According to DFT (r2SCAN), CaRh2Si in #194 has a L* value of 83, a colour parameter a* of -3, a color parameter b* of 4 and a C* (CIELAB color) of 5.